Computed values

r2SCAN meta-GGA gives ZrB2 [P6/mmm] (AlB2-type, (10-10)[0001] shear, other stress components relaxed) (remark: this method missed its lab check) a ratio of the ideal strength to the shear modulus of 0.187.

r2SCAN meta-GGA gives Si3N4 [P63/m] (β-Si3N4-type structure, in shear on (11-20) along [0001], other stresses relaxed) (remark: this method missed its lab check) a ratio of the ideal strength to the shear modulus of 0.217.